Calculated properties

r2SCAN gives orthorhombic NiCoZr$_6$ (Amm2) a mean Bader charge (Zr) of 0.63 e, a mean Bader charge (Co) of -1.93 e and a mean Bader charge (Ni) of -1.85 e.

r2SCAN predicts that NbPt5Zn (P4/mmm) has a resistivity times mean free path along worst axis of 47.4 ×10⁻¹⁶ Ω m².

r2SCAN predicts that Y2HfZn6 (P6/mmm) has a bulk modulus of 87 GPa.

r2SCAN gives hexagonal VTiCAs (P6$_3$mc) an elastic constant (C11) of 339 GPa, an elastic constant (C12) of 112 GPa, an elastic constant (C13) of 129 GPa, an elastic constant (C33) of 356 GPa and an elastic constant (C44) of 175 GPa.

r2SCAN predicts that orthorhombic Zn$_6$AuNi$_5$ (Cmmm) has a resistivity times mean free path along worst axis of 14.2 ×10⁻¹⁶ Ω m².

r2SCAN predicts that CaAgGe2 (P21/m) has a mean interband ε2 from 800 to 2500 nm of 20.

r2SCAN gives VMoMnFeAl (R3m) a mean Bader charge (V) of 0.61 e, a mean Bader charge (Mo) of -0.58 e, a mean Bader charge (Mn) of -0.26 e, a mean Bader charge (Fe) of -0.61 e and a mean Bader charge (Al) of 0.83 e.

r2SCAN predicts that orthorhombic Cu$_3$Pt$_3$Sc$_2$ (Pmmm) has a mean Bader charge (Sc) of 1.67 e, a mean Bader charge (Pt) of -1.05 e and a mean Bader charge (Cu) of -0.07 e.